{"formula": "Mg2Rh2Al", "sg": "P4/mbm", "xc": "r2SCAN", "spectral extent of optical hyperbolicity [eV]": 0.19, "average imaginary part of the interband relative permittivity (800–2500 nm)": 12}
{"formula": "Ba4ZrN4", "sg": "P-1", "xc": "r2SCAN", "Ba 5p electron count per atom (filled states)": 5.9, "Ba 5p-band center vs. VBM (occupied states) [eV]": -12.65, "Zr 4d electron count per atom (filled states)": 2.6, "Zr 4d-band center vs. VBM (occupied states) [eV]": -1.81, "N 2p electron count per atom (filled states)": 4.5, "N 2p-band center vs. VBM (occupied states) [eV]": -1.22}
{"formula": "Hf4NbC5", "sg": "R-3m", "xc": "r2SCAN", "Fermi-level DOS projected onto Hf 5d orbitals (per eV per Hf atom)": 0.14, "Fermi-level DOS projected onto Nb 4d orbitals (per eV per Nb atom)": 0.70, "Fermi-level DOS projected onto C 2p orbitals (per eV per C atom)": 0.16}
{"formula": "Y2PtSe", "sg": "R-3m", "xc": "r2SCAN", "spectral extent of optical hyperbolicity [eV]": 0.00, "average imaginary part of the interband relative permittivity (800–2500 nm)": 19}
{"formula": "CaWF5", "sg": "P2_1/c", "xc": "r2SCAN+U", "mh* (∥ b) [m0]": 28}
{"formula": "TiPt7Si2", "sg": "I4/mmm", "xc": "r2SCAN", "enthalpy of formation [eV per atom]": -0.85}
{"formula": "NaFe2Br8", "sg": "P-1", "xc": "HSE06", "calculated min. direct gap [eV]": 1.52}
{"formula": "Ca2NiGa", "sg": "R3m", "xc": "r2SCAN+rVV10", "modulus of rigidity (G) [GPa]": 7.0, "modulus of elasticity [GPa]": 19.6, "Poisson's ratio (μ)": 0.39, "ρ [g/cm^3]": 3.23, "incompressibility K [GPa]": 27.4, "universal anisotropy index A^U": 3.5}
{"formula": "In2V2O7", "sg": "Cm", "xc": "r2SCAN+U shifted to the HSE06 gap", "refractive index n (λ → ∞)": 2.27, "high-frequency dielectric constant ε∞": 5.17, "index of refraction at 589 nm": 2.65, "long-wavelength refractive-index anisotropy": 0.741, "birefringence value (Δn) at λ = 589 nm": 1.391, "E_onset (direct absorption, α = 1/μm) [eV]": 2.48}
{"formula": "La4AuTeSe2", "sg": "P2/m", "xc": "HSE06", "calculated band-gap energy [eV]": 0.00}
{"formula": "BaSrSn", "sg": "Pnma", "xc": "r2SCAN", "∂Eg/∂p [meV/GPa]": -277, "calculated slope of Eg versus the natural logarithm of volume [eV]": 4.92, "calculated volume deformation potential of the minimum direct band gap [eV]": 4.62, "incompressibility K [GPa]": 17.8}
{"formula": "Gd2Te4SO14", "sg": "P-1", "xc": "r2SCAN shifted to the HSE06 gap", "E_onset (direct absorption, α = 1/μm) [eV]": 4.96, "calculated absorption onset energy minus bandgap [eV]": 0.08, "E_onset (direct absorption, α = 10/μm) [eV]": 5.21, "direct absorption coefficient at 589 nm [per μm]": 0.00, "theoretical maximum power conversion efficiency of a 0.5 μm thick solar cell from direct absorption [%]": 0.0}
{"formula": "Na4OsN3", "sg": "Cc", "xc": "r2SCAN", "abs(m_spin) on Os (SOC) [Bohr magnetons]": 0.25}
{"formula": "Rb2SnBi", "sg": "Pbcm", "case": "119Sn Mössbauer spectrum", "xc": "r2SCAN+rVV10", "Sn Mössbauer shift δ (w.r.t. CaSnO3 or SnO2) [mm/s]": 2.53, "quadrupolar splitting for Sn [mm/s]": -1.00, "EFG Vzz (Sn) [×10²¹ V/m²]": 11.2, "EFG asymmetry parameter η at the Sn site": 0.72}
{"formula": "Sr2CuAu3Al4", "sg": "P-4m2", "xc": "r2SCAN", "Cu 3d electron count per atom (filled states)": 9.8, "Cu 3d-band center vs. EF (occupied states) [eV]": -3.19, "Au 5d electron count per atom (filled states)": 9.6, "Au 5d-band center vs. EF (occupied states) [eV]": -5.42, "Al 3p electron count per atom (filled states)": 2.5, "Al 3p-band center vs. EF (occupied states) [eV]": -2.83}
{"formula": "Ca6Au3Zn", "sg": "P21/m", "xc": "r2SCAN", "enthalpy of formation [eV per atom]": -0.54}